Computed values

At the r2SCAN level, CuSc2Se4 (space group Fd-3m, #227) shows a N_3d(EF) of Cu in states/(eV·Cu atom) of 0.61, a N_3d(EF) of Sc in states/(eV·Sc atom) of 0.11 and a N_4p(EF) of Se in states/(eV·Se atom) of 0.44.